Calculated properties

1. indium zinc oxide (amorphous, 1 In per 2 Zn), In atom (neighbours O at 2.07, 2.12, 2.17 and 2.17 Å; nearest metal Zn at 3.09 Å; 1.96 Å from the defect) at an O vacancy (charge +1; the missing O was bonded to 4 In; nearest metals In at 1.9 Å, In at 2.0 Å, In at 2.5 Å, Zn at 2.9 Å and In at 3.0 Å): r2SCAN (remark: a learned potential made the glass; it may ionize in a larger cell; this form is never the stable one in HSE06) net s spin on the atom (in its PAW sphere) 0.023 electrons, net p spin on the atom (in its PAW sphere) 0.016 electrons, net d spin on the atom (in its PAW sphere) 0.009 electrons
2. the reaction NbH2(Cp)* → NbH(Cp)* + H* on Si-terminated NbSi2(10-12): RPBE//rev-vdW-DF2 (remark: the surface itself rearranges) activation barrier from the adsorbed reactant 0.07 eV
3. amorphous InGaZnO4 of low density (4.75 g/cm³), O atom (of a hydroxyl; neighbours Ga at 1.97 Å (which has 4 O), In at 2.14 Å (5 O), Zn at 2.47 Å (4 O); H at 0.981 Å; 0.98 Å from the defect) at interstitial H (charge +1; as a hydroxyl; nearest metals Ga at 2.4 Å, In at 2.7 Å, Zn at 2.9 Å, In at 2.9 Å and Zn at 3.2 Å): HSE06 ΔSCF on r2SCAN geometries (remark: a learned potential made the glass; without the cell's charged background, about 0.2 eV higher per unit of positive charge) core-level O 1s binding-energy shift (relative to its element's mean in the defect-free film) 2.11 eV
4. gaseous ZrCpH, name: (cyclopentadienyl)hydridozirconium: PBE0-D3(BJ)//ωB97X-D3(BJ) (remark: not checked against measurements) vertical ionization energy 6.18 eV, adiabatic ionization energy 5.96 eV, vertical electron affinity 0.54 eV
5. Si nitride Si-N bond cleavage by F⁻ (Si(NH2)(OH)2-N(SiH3)2 cluster, water as solvent), microsolvated by 3 extra waters, 1 mol/L etchant, associative route: LC-ωPBE-D3(BJ)/SMD//B3LYP-D4 (remark: this method missed its lab check) Gibbs energy of the reactant complex relative to the separated reactants (25 °C) 24.1 kJ/mol, Gibbs energy of the first transition state relative to the separated reactants (Si-F forms, 25 °C) 49.4 kJ/mol, Gibbs energy of the intermediate relative to the separated reactants (adduct, 25 °C) 40.5 kJ/mol, Gibbs energy of the second transition state relative to the separated reactants (Si-N breaks, 25 °C) 93.2 kJ/mol, Gibbs energy of the product complex relative to the separated reactants (25 °C) -2.6 kJ/mol
6. Si* on Ir(111) with 7.8 pre-adsorbed Si* per nm², supercell area of 1.03 nm²: RPBE//rev-vdW-DF2 (remark: the same calculation in rev-vdW-DF2 missed its lab check on clean surfaces) formation energy (against SiH4(g) and H2(g)) -0.47 eV, change in adsorption energy from the clean surface (positive if weaker) 0.73 eV
7. hydroxylated m-ZrO2(-111), bridging OH coverage 4.5 nm⁻², reaction Ru(tmm)(CO)3 → Ru(tmm)(CO)2* + CO (Ru(tmm)(CO)3 = tricarbonyl(trimethylenemethane)ruthenium) at a full inhibitor layer of butylphosphonic acid (bound by BuPO3H2 + OH* → PC4H10O3* + H2O; 4.5 per nm²), 1.33 nm² slab cell, gas phase at 10 Pa: transition-state theory on rev-vdW-DF2//r2SCAN+rVV10 (remark: not checked against measurements; a surface atom is drawn up, over an unknown barrier; from a constrained structure, not a true saddle; the final products' energy is unknown; the reference layer relaxed to a lower form; with estimated vibrations) log10 of the net rate per site in s⁻¹, ignoring competing reactions (150 °C) -100.6, log10 of the net rate per site in s⁻¹, ignoring competing reactions (250 °C) -81.5, log10 of the net rate per site in s⁻¹, ignoring competing reactions (350 °C) -68.5
8. H-covered silicon (001) surface with 2×1 periodicity, apart from the reaction site, containing one subsurface Sb atom just under the reaction site, reaction Cl* + H* → HCl(g) (recombinative desorption) at neighbouring atoms of two dimers in one row (Si-Cl and Si-H), 2.36 nm² supercell: r2SCAN+rVV10 Cl-H distance at the transition state (a bond that the reaction forms) 1.51 Å, Si-H distance at the transition state (a bond that the reaction breaks) 1.86 Å, Si-Cl distance at the transition state (a bond that the reaction breaks) 3.41 Å, lower bound on the transition state's imaginary frequency 131 cm-1
9. Al-site vacancy at the Al-terminated surface of the CsCl-type RuAl(111) slab, most stable termination, unreconstructed: PBEsol (remark: not checked against measurements; this ideal face wouldn't be stable in equilibrium; uses lower magnetic states in which it wasn't relaxed) effective formation energy (against the bulk, stoichiometric crystal at 300 °C) 0.54 eV
10. the reaction Ru(PhEt)(chd)* → Ru(cyclo[CH2CHCHCHCHCH])(PhEt)* + H* on Ru(0001) precovered with 3.8 NH per nm², 1.59 nm² cell, PhEt: ethylbenzene, chd: 1,3-cyclohexadiene: harmonic transition-state theory on r2SCAN+rVV10//rev-vdW-DF2 (remark: the same calculation in rev-vdW-DF2 missed its lab check on clean surfaces' barriers; may be too fast, as any rise to the separated fragments isn't counted) log10 of the forward rate constant in s⁻¹ (200 °C) 1.6, log10 of the forward rate constant in s⁻¹ (300 °C) 3.6, log10 of the forward rate constant in s⁻¹ (400 °C) 5.0
11. bare α-quartz SiO2(0001), closed by siloxane bridges, reaction Hf(NEtMe)4 → Hf(NEtMe)3* + NEtMe* (dissociative adsorption), 1.44 nm² supercell: r2SCAN+rVV10 (remark: may be largely strain) zero-point correction to the reaction energy (from the separated reactants to the product) 0.04 eV
12. free pair of neutral zinc and tungsten atoms, energetically most favorable electronic state identified: scalar-relativistic r2SCAN energy of the next electron configuration found above the lowest (1.8 Å apart) 0.35 eV, energy of the next electron configuration found above the lowest (2 Å apart) 0.84 eV
13. thermal ALD of MoSi2 on Si-terminated tetragonal MoSi2(112) from MoI4, then Si2H6, doses: 10 Pa for 2 s then 100 Pa for 10 s, with 5 s purges: a mean-field microkinetic model on RPBE//rev-vdW-DF2 (worse than guessing on published processes) (remark: this model missed its lab check; growth from the precursor alone may be false; some by-products' volatility is assumed; saturation is unsure, as dense layers rebuild the surface; no growth of MoSi2; that may be false, as this functional puts deposition too far uphill) net Mo growth per cycle (100 °C) 0.00 atoms/nm², net Si growth per cycle (100 °C) 0.00 atoms/nm²
14. anatase TiO2 with 1 W for Ti and 2 N for O in 8 formula units, lowest arrangement found, stress-free, space group Cm: r2SCAN+rVV10 (remark: not checked against measurements) mean bond length of Ti 1.954 Å, effective coordination number of Ti 5.9, mean bond length of W 1.904 Å, effective coordination number of W 4.9
15. NiSi2(111) surface reaction SiH3N(C(CH3)(NCH(CH3)2))(CH(CH3)2) → iPr-amd + SiH3 (Si termination, all species adsorbed), iPr-amd: N,N'-diisopropylacetamidinate: RPBE//rev-vdW-DF2 (remark: not checked against measurements) reaction energy (each species adsorbed separately) -0.80 eV
16. one Rh atom on a free-standing 1H-MoSe2 sheet with an O impurity on one Se site of the upper surface: RPBE on r2SCAN+rVV10 geometries (remark: not checked against measurements) barrier to pass through the sheet from where it lands (from above) 1.91 eV, barrier to pass through the sheet from where it lands (from below) 2.24 eV
17. Si(111) bearing one H per top Si atom, following adsorption of 3.5 HF per nm², 1.15 nm² supercell: HSE06//r2SCAN+rVV10 (remark: a rebuilt layer, which a real surface needn't reach; r2SCAN+rVV10 missed its lab check on level shifts) highest occupied level of the slab (relative to vacuum) -5.74 eV, lowest unoccupied level of the slab (relative to vacuum) -3.90 eV
18. [Pd(C2H3O2)(H2O)3]⁺ in aqueous solution, square planar, singlet, ligand bound by 1 carboxyl O; ligand, in any protonation state: acetate: ωB97M-V/SMD//B3LYP-D4 with no outer waters HOMO energy -10.527 eV, LUMO energy (may be a diffuse state) -0.649 eV, continuum solvation energy -320.9 kJ/mol, dipole moment (about the center of mass) 10.54 D
19. aqueous equilibrium [GeCl2(OH)2(H2O)] + Cl⁻ + H⁺ ⇌ [GeCl3(OH)] + 2 H2O: r2SCAN-D4/SMD//B3LYP-D4 with 12 explicit outer waters (remark: not checked against measurements, and ωB97M-V/SMD's mean absolute error on binding constants is 1.8 log units; a structure keeps a stray imaginary mode) log10 of the equilibrium constant at 25 °C -9.8
20. gaseous MgFCl, name: chlorofluoromagnesium: CCSD(T)//ωB97X-D3(BJ) (remark: not checked against measurements) adiabatic ionization energy 11.47 eV, vertical electron affinity 0.40 eV, adiabatic electron affinity 0.88 eV, anion vertical detachment energy 1.60 eV
21. single N2 molecule in an interstitial position in amorphous 2:1 In-Ga oxide, cavity-adjacent position occupied in the 0 charge state by molecular N2, with a 2.58 Å In–N bond and the second N uncoordinated by metal, ε_F at the CBM, chemical potential taken from N2 gas: HSE06 (remark: a learned potential made the glass; not checked against measurements; without dispersion; one site in one model; includes a lasting rearrangement of the glass) formation energy (charge 0) 1.10 eV
22. H loss from cyclo[CH(O)CHCHCHCH]* to the surface, giving cyclo[CCHCH(O)CHCH]* + H*, on W(110): harmonic transition-state theory on r2SCAN+rVV10//rev-vdW-DF2 (remark: the same calculation in rev-vdW-DF2 missed its lab check on barriers) log10 of the forward rate constant in s⁻¹ (200 °C) 5.9, log10 of the forward rate constant in s⁻¹ (300 °C) 7.2, log10 of the forward rate constant in s⁻¹ (400 °C) 8.1, log10 of the backward rate constant in s⁻¹ (300 °C, per site at unit coverages) 3.7
23. HfO2 in #14, baddeleyite cell with a < b < c and β = 100°, uniaxially strained normal to the (100) plane at fixed in-plane lattice parameters: PBEsol true tensile stress (at 1.2% tensile strain) 4.17 GPa, true tensile stress (at 3% tensile strain) 10.4 GPa, true tensile stress (at 6% tensile strain) 20.5 GPa, true tensile stress (at 9% tensile strain) 28.8 GPa
24. gaseous Mo(iPr)Cl5⁻, doublet, anion of: pentachloro(isopropyl)molybdenum: ωB97X-D3(BJ) lowest Hirshfeld spin population on one Cl atom 0.00, highest Hirshfeld spin population on one Cl atom 0.06